Simulation summary

compound  symmetry  theory  computed energy gap [eV]
MgSn(BO₃)₂  R3̄, no. 148  DFT-HSE06  5.84
Cu₃Be₃AlSiTe₈  P4̄, no. 81  r2SCAN+rVV10  0.73
CaSiP₂  Fdd2, no. 43  r2SCANh  2.09
Tl₄Sr₈AlNb₁₀ReO₄₀  P4/m, no. 83  r2SCANh  1.74